formula & space group & system & theory & remark & result & observed \\
\hline
ordered Al$_{0.5}$In$_{0.5}$Se$_{2}$ & C2/m, monoclinic & - & rVV10 & - & highest zone-centre vibration of the computed cell 308.3 cm⁻¹ & - \\
Al2CO & I-42d & - & RPA@r2SCAN & - & energy of formation -1.5 eV per atom & - \\
InAgMg$_{2}$Se$_{4}$ & I$\bar{4}$2m, tetragonal & (100) plane strained biaxially by -1.5% & HSE06 & - & volume 27 Å³ per atom & - \\
AgRh$_{3}$ & Cmmm, orthorhombic & using the Pd$_{3}$Ag cell parameters & N12 & - & density of states within about 0.2 eV of the Fermi level 1.942 states/eV per atom; mean Fermi velocity 2.747 10⁵ m/s & - \\
Ga$_{4}$Pb$_{3}$CdO$_{10}$ & P1, triclinic & - & r²SCAN & - & static permittivity 17 & - \\
BaCaBi2O4I2 & Amm2 & - & HSE06 & - & volume 24 Å³ per atom & - \\
Ta2SiB & P63/mmc & - & PET-OMat-S (machine-learned potential) & without LO-TO splitting & top optical phonon 659 cm⁻¹ & - \\
Cd$_{4}$ZnS$_{2}$Se$_{3}$ & R3m, rhombohedral & (0001) plane strained biaxially by -1% & r²SCAN & without LO-TO splitting & top optical phonon 299 cm⁻¹ & - \\
K2AcLuSe4 & P2/m & - & MACE-MPA-0 (machine-learned potential) & - & lowest optical phonon at the zone centre (negative if imaginary) 51.52 cm⁻¹ & - \\
SnHgAu$_{2}$SeTe$_{3}$ & Cm, monoclinic & - & LDA & doubtful: it includes the strain energy of another functional's geometry & energy of formation -0.1 eV per atom & - \\
Al$_{2}$ZnNiBa & I4mm, tetragonal & - & PBEsol+SOC & - & density of states within about 0.2 eV of the Fermi level 0.765 states/eV per atom & - \\
TaTiFe4 & F-43m & - & AM05 & - & density of states within about 0.2 eV of the Fermi level 1.472 states/eV per atom; spin polarisation near the Fermi level -16.20 %; largest spin moment on one atom 1.374 μB & - \\
Fr2KYI6 & Fm-3m & - & GGA-PBEsol & without LO-TO splitting & top optical phonon 170 cm⁻¹ & - \\
HfMgO$_{3}$ & R$\bar{3}$, rhombohedral & using the CdHfO$_{3}$ cell parameters & r²SCAN & - & mean distance to the nearest neighbour 2.106 Å; mean distance from the Mg site to its 6 nearest neighbours 2.283 Å & - \\
Hg$_{6}$MgSe$_{5}$Te$_{2}$ & R3m, rhombohedral & (0001) plane strained biaxially by -2.4% & PET-OMAD-S+D3(BJ) (machine-learned potential) & - & volume 28 Å³ per atom & - \\
AlIn$_{5}$N$_{6}$ & P31m, trigonal & - & PET-OMat-S (machine-learned potential) & - & mean lattice thermal conductivity at 300 K 46.72 W/(m K); lattice thermal conductivity across the c axis at 300 K 45.16 W/(m K); lattice thermal conductivity along the c axis at 300 K 49.82 W/(m K); mean lattice thermal conductivity at 300 K with a single isotope of each element 47.04 W/(m K) & - \\
Pb$_{5}$CdSe$_{6}$ & C2/m, monoclinic & - & GGA-PBEsol & - & density 8.192 g/cm³; mean distance to the nearest neighbour 2.927 Å; lattice constant a 7.392 Å; lattice constant b 12.75 Å; lattice constant c 7.404 Å; β of the conventional cell 109.5 ° & - \\
Zn2Ga3AlO8 & R-3m & - & SevenNet-l3i5 (machine-learned potential) & - & lowest optical phonon at the zone centre (negative if imaginary) 115.5 cm⁻¹ & - \\
CaZrO3 & Cmcm & - & LDA & - & energy of formation -3.7 eV per atom & CaZrO3 (Pnma): formation enthalpy -1766.9 kJ/mol (298 K) \\
TiRuAuPt & Pmmm & on the lattice of TiRuIrPt & HSE06 & - & computed band gap 0.0 eV & - \\
Al$_{4}$Si & I4/m, tetragonal & - & r²SCAN & - & resistivity at 300 K 5 μΩ cm & - \\
ScPdGa & P-6m2 & - & GGA-PBEsol & - & elastic constant C13 69.32 GPa; elastic constant C33 118.6 GPa; elastic constant C44 37.79 GPa; Drude plasma energy (mean over directions) 4.526 eV; Drude plasma energy (in the basal plane) 3.964 eV; Drude plasma energy (along c) 5.479 eV & - \\
Al$_{2}$GaScN$_{4}$ & Cmmm, orthorhombic & pressure: 16 GPa & HSEsol & - & computed smallest direct gap 3.495 eV & - \\
Be2HgS4Zn & P-42m & ε_biax = +1% in the (001) plane & GGA-PBEsol & - & volume 18 Å³ per atom & - \\
TaSiAs & P4/nmm & - & GGA-PBEsol & - & computed band gap 0.0 eV & - \\
NbTi$_{5}$C$_{3}$N$_{3}$ & P3m1, trigonal & - & r²SCAN & - & volume 10 Å³ per atom & - \\
Be3Zn5S8 & P3m1 & - & GGA-PBEsol & - & lowest optical phonon at the zone centre (negative if imaginary) 38.30 cm⁻¹; mean electronic relative permittivity 5.799; lattice thermal conductivity across the c axis at 300 K 20.66 W/(m K); mean lattice thermal conductivity at 300 K with a single isotope of each element 19.83 W/(m K); long-wavelength refractive index (mean over directions) 2.408; birefringence (extraordinary less ordinary index) 0.038 & - \\
Ag$_{2}$B & Fm$\bar{3}$m, cubic & - & PET-OMAD-S (machine-learned potential) & - & volume 14 Å³ per atom & - \\
Ti$_{3}$ZrB$_{2}$S$_{2}$ & P3m1, trigonal & - & r²SCAN & - & resistivity at 300 K 29 μΩ cm & - \\
Pt4Ag & I4/m & - & GGA-PBEsol & - & density of states within about 0.2 eV of the Fermi level 1.330 states/eV per atom & - \\
Ta$_{2}$Lu$_{4}$ScYO$_{14}$ & C2/m, monoclinic & - & GGA-PBEsol & - & transverse speed of sound in a polycrystal 3.288 km/s; elastic Debye temperature 471.1 K & - \\
RbKHgTe & F-43m & - & HSE06 & - & energy of formation -0.8 eV per atom & - \\